The (111) facet of Se (selenium) (Pm$\bar{3}$m) (9.7 Å thick) was studied in vdW-DF3-opt1, where its surface energy equals 0.44 J m-2. As measured, Se (P3121) has a mean surface energy of 0.291 J/m² (sessile drop).

Within DFT (LDA), the (001) facet of KAgF$_{3}$ (potassium trifluoroargentate(II)) (Pnma) (12.0 Å thick) (remark: doubtful: it includes the strain energy of another functional's geometry) is found to have a surface energy of 0.40 J m-2.

Within DFT-HSE06, the (0001) facet of Ca$_{4}$Ag$_{2}$Ga (R$\bar{3}$m) (8.3 Å thick) (remark: doubtful: it includes the strain energy of another functional's geometry) is found to have a surface energy of 0.43 J m-2.

Within WC, the (10-10) surface of RhGe4 (P3121) (3.6 Å film) (remark: doubtful: it includes the strain energy of another functional's geometry) is found to have a surface energy of 1.11 J m-2.

Within HSE12s, the (0001) facet of Cu$_{4}$Al (P$\bar{3}$m1) (20.3 Å thick) (remark: doubtful: it includes the strain energy of another functional's geometry) is found to have a surface energy of 1.47 J m-2.

Within vdW-DF-C09, the (010) surface of AlCu (P21/m) (10.0 Å film) is found to have a surface energy of 1.79 J m-2.

Within HSE12s, the (110) surface of LaZrTe3 (C2/m) (7.8 Å film) (remark: doubtful: it includes the strain energy of another functional's geometry) is found to have a surface energy of 0.47 J m-2.

Within DFT-r2SCAN, the (100) facet of AgCu$_{2}$Al$_{4}$ (I4mm) (5.5 Å thick) (remark: doubtful: it includes the strain energy of another functional's geometry) is found to have a surface energy of 1.19 J m-2.

The (100) facet of Cd$_{3}$Zn$_{2}$S$_{3}$Te$_{2}$ (I$\bar{4}$m2) (4.2 Å thick) was studied in DFT-PBEsol, where its surface energy equals 0.29 J m-2.

Within DFT-PBEsol, the (100) facet of Zr$_{3}$SiN (Cmcm) (3.4 Å thick) is found to have a surface energy of 2.11 J m-2.

The (10-10) surface of LuPdAl (P-62m) (6.2 Å film) was studied in MACE-MPA-0 (machine-learned potential), where its surface energy equals 1.25 J m-2.

The (001) surface of Zr6Zn5In (Immm) (6.5 Å film) was studied in r²SCAN+SOC (remark: doubtful: it includes the strain energy of another functional's geometry), where its surface energy equals 1.74 J m-2.